Calculated properties

When an O-back-bonded Si dangling bond (two Si neighbours plus one O) near SiO₂ on Si(001), model 3 (0.7 Å into the Si from interface 2, total charge 0, reaction: Si• + H2O → Si-OH + H) is calculated with LC-ωPBE (remark: one path at one site in one model; the bonds that change differ from those named; the released atom ends up bonded, not free; only one step of a longer route, starting from an intermediate; not checked against measurements), the reverse barrier is 1.09 eV.